DFT results

Calculations on the reaction SiH3Cl(g) → SiH2Cl* + H* (dissociative adsorption) at the two atoms of one dimer (bare Ge and bare Ge) on otherwise Cl-saturated Ge(001)(2×1) (2.56 nm² surface cell) with RPBE//r2SCAN+rVV10 (remark: r2SCAN+rVV10 missed its lab check on barriers) yield an activation energy from the adsorbed state of 0.69 eV, an energy of the transition state above the separated reactants of 0.70 eV and a barrier for the reverse reaction of 1.47 eV.

With rev-vdW-DF2//r2SCAN+rVV10, we obtain for the etch step *AlCl + HCl(g) → *AlCl-Cl + H (on 1 Cl) (HCl splitting its H-Cl bond; once the site has reacted with 1 HCl) on bare amorphous Al2O3 (at a site with one Al that starts bonded to O at 1.71, O at 1.79, O at 1.82 and Cl at 2.11 Å, 1.11 nm² cell) (remark: not checked against measurements; a lower path may exist; one patch of a glass that a learned potential made) an activation energy from the adsorbed state of 0.88 eV and a ΔETS vs. isolated reactants of 0.31 eV.

With rev-vdW-DF2//r2SCAN+rVV10, we obtain for the etch step F(g) → F (on the site's own Sn), with none of the surface's bonds parted (the first reaction of F• near the Sn-Si back bond of (*Si)2SnF2; once the site has reacted with 1 F2; Sn in place of the reacting Si atom) on silicon (100)-(2×1) with a single fluorine on each dimer atom (1.18 nm² surface cell) (remark: r2SCAN+rVV10 missed its lab check on barriers; a barrierless path may exist; another bond may react more easily; its electronic state is in doubt; semilocal DFT tends to lower or remove radicals' barriers; the etchant has already bound at the start; the saddle may be that of another motion) a forward activation energy, relative to the initial state (IS) of 0.07 eV and a ΔETS (relative to the separated reactants) of -3.43 eV.

With r2SCAN+rVV10, we obtain for the reaction Si-N-H* + AlCl3 → Si-N-AlCl2* + HCl (next cycle's ligand exchange; following N-H* + SiCl4 → N-SiCl3* + HCl and then N-SiCl3* + NH3 → N-SiCl2(NH2)* + HCl and then N-SiCl2(NH2)* + NH3 → N-SiCl(NH2)2* + HCl and then N-SiCl(NH2)2* + NH3 → N-Si(NH2)3* + HCl; the grafted Si is bonded to one NH of the surface) on (0001) surface of β-Si3N4 covered with NH2 (6.0 nm⁻²) and NH (6.0 nm⁻²) (1.50 nm² supercell) (remark: this method missed its lab check on barriers) an activation energy from the adsorbed state of 0.82 eV, a ΔETS (vs. separated reactants) of -1.66 eV, an Ea,rev (from adsorbed products) of 0.07 eV and an overall barrier Eb (biggest climb from any state to a downstream state, up to and including desorption) of 1.17 eV.

With rev-vdW-DF2//r2SCAN+rVV10, we obtain for the reaction O-Zr(MeCp)2(OMe)* + H2O → O-Zr(MeCp)2(OH)* + MeOH (co-reactant's ligand exchange; following O-H* + Zr(MeCp)2Me(OMe) → O-Zr(MeCp)2(OMe)* + CH4; the grafted Zr is bonded to one O of the surface) on hydroxylated α-cristobalite SiO2(101) (single silanols, 4.9 OH/nm²) (1.63 nm² supercell) (remark: r2SCAN+rVV10 missed its lab check on barriers; a higher saddle may lie on the way) an activation energy from the adsorbed state of 0.79 eV, a ΔETS (vs. separated reactants) of 0.30 eV and an Ea,rev (from adsorbed products) of 0.71 eV.

With RPBE//r2SCAN+rVV10, we obtain for the etch step H2O2(g) → H2O (near the surface, with no covalent bond to it) + O (on its neighbour Si and a further Si), with the surface's Si-Si parted (the first reaction of H2O2 near the Ge-Si back bond of (*Si)2(*SiH)GeH) on 2×1-reconstructed Si0.5Ge0.5(100) surface, one H per dimer atom (near the site: one Si atom starts bonded to Si at 2.35, Ge at 2.38, Ge at 2.40, Ge at 2.41 Å, 1.22 nm² cell) (remark: r2SCAN+rVV10 missed its lab check on barriers; another bond may react more easily; one random arrangement of the alloy) an activation energy from the adsorbed state of 0.73 eV, a ΔETS (relative to the separated reactants) of 0.85 eV, a reverse activation barrier, Ea,rev of 4.91 eV and an overall activation energy, taken as the largest climb from any state to a later one of 0.85 eV.